DFT results

GaRuO4 (I41md)
functional: DFT-r2SCAN
net spin moment: 0.00 μB/atom

Ca3LaIr (C2/m)
functional: DFT-r2SCAN
net spin moment: 0.00 μB/atom

C6H12O8·H2O (#2)
functional: r²SCAN+rVV10
net spin moment: 0.00 μB/atom

NbCu2KSe4 (#40)
functional: DFT-r2SCAN
net spin moment: 0.00 μB/atom

Ga2Ag4La (#65)
functional: DFT-r2SCAN
net spin moment: 0.00 μB/atom

Sc2MgO4 (#227)
functional: PBE0
net spin moment: 0.00 μB/atom

Ac6IrO12 (R-3)
functional: r²SCAN+rVV10
remark: the magnetic order is undecided
net spin moment: 0.16 μB/atom

Ba6Mo3O18S (#146)
functional: DFT-HSE06
net spin moment: 0.00 μB/atom

VCu3O6 (#36)
functional: r²SCAN+U+rVV10
net spin moment: 0.00 μB/atom

ordered Mg0.25Hg0.5Cd0.25Se (#121)
functional: DFT-r2SCAN
net spin moment: 0.00 μB/atom

cubic SnBaO3 (#221)
functional: DFT-r2SCAN
net spin moment: 0.00 μB/atom

HgYCsSe3 (#63)
functional: r²SCAN+rVV10
net spin moment: 0.00 μB/atom